DFT results

CHGNet 0.3.0 (machine-learned potential) gives AlB2-type NbB2 (P6/mmm, No. 191) (+2% biaxial strain in the (11-20) plane, other dimensions held) an energy relative to the unstrained cell of 12.86 meV/atom and a mean in-plane stress, positive in tension of 9.645 GPa.
Measurements on unstrained Ag (Fm-3m) find a resistivity of 1.59 μΩ cm (DC) and an electron–phonon coupling constant of 0.1 (empirical, from tunnelling, Tc and specific heat). Measurements on unstrained Ag (fcc, Fm-3m) find a resistivity of 1.6 μΩ cm (293 K). DFT-PBEsol predicts that face-centered cubic Ag (+1.5% biaxial strain in the (001) plane) has a resistivity from phonons at 300 K (in the basal plane) of 1.694 μΩ cm, a resistivity from phonons at 300 K (along c) of 1.693 μΩ cm, an electron-phonon coupling constant λ of 0.126 and an electrons' mean free path at 300 K of 51.17 nm.
In experiments on NbN (phase not stated), the shear modulus is 156 GPa (isotropic average). In experiments on NbN (ε, hexagonal, P63/mmc), the Young's modulus is 480 GPa. PET-MAD-S 1.6 (machine-learned potential) gives delta′-NbN (P6_3/mmc, No. 194) a shear modulus (Hill average) of 180.2 GPa, a Young's modulus (Hill average) of 431.9 GPa, an elastic constant C11 of 480.4 GPa, an elastic constant C12 of 168.6 GPa, an elastic constant C13 of 64.70 GPa and an elastic constant C33 of 589.6 GPa.
SevenNet-l3i5 (machine-learned potential) predicts that TiNbAlC (P-6m2, No. 187) (remark: without LO-TO splitting) has a highest zone-center phonon frequency of 545 cm⁻¹.